1. TiN (100)–1L-MoSSe (Se side down) interface: r2SCAN+rVV10 with HSE06 band edges (remark: this method failed a lab check: a barrier's change between two contacts, against spectra) n-type SBH 0.267 eV, p-type SBH 1.68 eV
2. Bi (0001)/WO3 (010): r2SCAN+rVV10 with HSE06 band edges n-type SBH 0.26 eV
3. Al (001)/Si-terminated La2SiO5 (010): r2SCAN+rVV10 with HSE06 band edges n-type SBH 1.74 eV
4. TiTe/H-terminated diamond (110) Schottky contact: r2SCAN with HSE06 band edges (remark: this method failed its lab check) n-type SBH 4.92 eV, p-type SBH 0.37 eV
5. YB6 (110) (Pm-3m) on a CaMg2Sb2 (0001) (P-3m1) substrate: r2SCAN+rVV10 with HSE06 band edges (remark: this method failed a lab check: a barrier's change between two metals on one substrate) n-type SBH 0.69 eV, p-type SBH 0.49 eV
6. Ni3Sn4/ZnO (10-10) Schottky contact: r2SCAN with HSE06 band edges (remark: this method failed its lab check) n-type SBH 0.08 eV, p-type SBH 2.41 eV
7. Tm (10-10) (P63/mmc) on a GeS (100) (Pnma) substrate: r2SCAN+rVV10 with HSE06 band edges (remark: this method failed a lab check: a barrier's change between two metals on one substrate; 4f levels left out) n-type SBH 0.34 eV, p-type SBH 1.35 eV
8. Sc5Pb3 on AlGaSb2(001): r2SCAN with HSE06 band edges (remark: this method failed its lab check) n-type SBH 0.21 eV, p-type SBH 0.64 eV
9. YPt2/GaN (10-10) Schottky contact: r2SCAN with HSE06 band edges (remark: this method failed its lab check) n-type SBH 1.57 eV, p-type SBH 1.58 eV
10. Pt3Sn (111)/LiCl (110): r2SCAN+rVV10 with HSE06 band edges n-type SBH 4.55 eV
11. Zr2Ag/BP (001) Schottky contact: r2SCAN with HSE06 band edges (remark: this method failed its lab check) n-type SBH 0.85 eV, p-type SBH 1.09 eV
12. Bi (0001)/Ta3N5 (110): r2SCAN+rVV10 with HSE06 band edges n-type SBH 0.42 eV
13. ScNi2/4H-SiC (0001) Schottky contact: r2SCAN with HSE06 band edges (remark: this method failed its lab check) n-type SBH 1.57 eV, p-type SBH 1.56 eV
14. ScRh3 (110) (Pm-3m) on a Dy2O3 (110) (Ia-3) substrate: r2SCAN+rVV10 with HSE06 band edges (remark: this method failed a lab check: a barrier's change between two metals on one substrate; 4f levels left out) n-type SBH 1.47 eV, p-type SBH 4.02 eV
15. Cu (001)/Pb-terminated PbTiO3 (100): r2SCAN+rVV10 with HSE06 band edges n-type SBH 1.17 eV
16. Co/α-Ga2O3 (0001) Schottky contact: r2SCAN with HSE06 band edges (remark: this method failed its lab check) n-type SBH 1.50 eV, p-type SBH 3.12 eV
17. CoSi2 on Si(001), with segregated Te: r2SCAN with HSE06 band edges (remark: this method failed its lab check) n-type SBH 0.53 eV, p-type SBH 0.59 eV
18. Lu3Si5 on N-terminated diamond(001): r2SCAN with HSE06 band edges (remark: this method failed its lab check) n-type SBH 3.07 eV, p-type SBH 2.23 eV
19. amorphous Y0.7Sm0.3O1.5 on GaAs: r2SCAN with hybrid band edges (remark: a learned potential made the glass; this method failed its lab check; 4f levels left out) CBO (Y0.7Sm0.3O1.5 relative to GaAs) 1.853 eV, VBO (hole barrier) 2.492 eV
20. VB/4H-SiC (000-1) Schottky contact: r2SCAN with HSE06 band edges (remark: this method failed its lab check) n-type SBH 1.11 eV, p-type SBH 2.03 eV
21. CaAu5/GaN (10-10) Schottky contact: r2SCAN with HSE06 band edges (remark: this method failed its lab check) n-type SBH 0.76 eV, p-type SBH 2.40 eV
22. GdSi on c-BN(110): r2SCAN with HSE06 band edges (remark: this method failed its lab check; 4f levels left out) n-type SBH 2.20 eV, p-type SBH 3.58 eV
23. ScGa/6H-SiC (000-1) Schottky contact: r2SCAN with HSE06 band edges (remark: this method failed its lab check) n-type SBH 1.00 eV, p-type SBH 1.91 eV
24. ZrC/Ga2AsP (001) Schottky contact: r2SCAN with HSE06 band edges (remark: this method failed a lab check: a barrier's change between two contacts on one III–V crystal; this method failed a lab check: a barrier's change between two nitrides or other such compounds on Si or Ge) n-type SBH 0.87 eV, p-type SBH 0.94 eV